Ca2Al3O5(OH)3 (Cmce): theory against experiment

### Density
| source | value | notes |
|---|---|---|
| expt. | 2.74 g/cm³ | single crystal, X-ray density, X-ray diffraction |
| r²SCAN | 2.76 g/cm³ | calculated |